r²SCAN molecular dynamics predicts that the recoil ejection of N from the surface of copper (110) (clean starting surface, added nitrogen coverage 8.4 nm⁻²) (6.308 eV N recoil perpendicular to and away from the surface, outermost site, 4 N–Cu surface bonds, cell area 0.72 nm², 0 K, one run) has a rise of the N (at 5.92 fs) of 0.54 Å, a rise of the N (at 12.81 fs) of 1.07 Å, a rise of the N (at 20.25 fs) of 1.50 Å, a rise of the N (at 32.56 fs) of 2.03 Å, a rise of the N (at 47.75 fs) of 2.56 Å and a rise of the N (at 64.55 fs) of 3.08 Å.